Computed values

Ir3Ti4 [P63/m], (10-10) surface, 12.9 Å slab by PBEsol → DOS within ~0.2 eV of EF 0.786 states/eV per atom
SnPd5, (110)-oriented film, thickness ≈ 9 Å, indexed as {111} in the underlying cubic cell, Cu substituted for the outermost Pd by r2SCAN → DOS within ~0.2 eV of EF 0.376 states/eV per atom
ZnPd2Ba6 [P-31m], (11-20) surface, 3.9 Å slab by HISS → DOS within ~0.2 eV of EF 0.863 states/eV per atom
Pt2MnZr [I-4m2], (100) surface, 3.9 Å slab by r2SCAN → DOS within ~0.2 eV of EF 0.515 states/eV per atom, spin polarization P close to the Fermi level -12.52 %, largest local magnetic moment (spin contribution) 4.340 μ_B
NiPt2Fe3 [P4/mmm], (110) surface, 5.6 Å slab by r2SCAN → DOS within ~0.2 eV of EF 0.750 states/eV per atom, spin polarization P close to the Fermi level -67.32 %, largest local magnetic moment (spin contribution) 3.473 μ_B
CaCu2Si [R-3m], (10-10) surface, 3.5 Å film by LDA → DOS within ~0.2 eV of EF 0.366 states/eV per atom
GaIrYLa, (010)-oriented film, approximately 10 Å thick, indexed in the unit cell of the ordered structure by HISS+SOC → DOS within ~0.2 eV of EF 0.562 states/eV per atom
ZnAg2Ca3 [Cmmm], (100) surface, 5.1 Å slab by rev-vdW-DF2 → DOS within ~0.2 eV of EF 0.937 states/eV per atom
Ir4La8Ba [C2/m], (110) surface, 12.3 Å slab by vdW-DF2 → DOS within ~0.2 eV of EF 0.878 states/eV per atom
TiZr2C2 [C2/m] by HSE06 → DOS within ~0.2 eV of EF 0.279 states/eV per atom
V2TiMoO8 [Cmm2], (010) surface, 9.9 Å film by r2SCAN+rVV10 → DOS within ~0.2 eV of EF 0.187 states/eV per atom, spin polarization P close to the Fermi level 99.60 %, largest local magnetic moment (spin contribution) 1.420 μ_B
Ta2HfC2 [Immm], (010) surface, 4.3 Å slab by r2SCAN → DOS within ~0.2 eV of EF 0.566 states/eV per atom